compound  case  method  remark  energy of reaction with all species adsorbed separately [eV]
reaction Al(CH3CH(CH2)CH3)2(acac)* → Al(CH3CH(CH2)CH3)2* + acac* on Al/Cu-terminated η2-CuAl(001) (axes b < c < a)  acac: acetylacetonate  r2SCAN+rVV10//rev-vdW-DF2  this method puts whole depositions too far uphill  0.88
SiF$_4$(ads) → SiF$_3$(ads) + F(ads) on clean Si-terminated ZrSi$_2$(021), axes c < a < b  -  rev-vdW-DF2  not checked against measurements  -0.84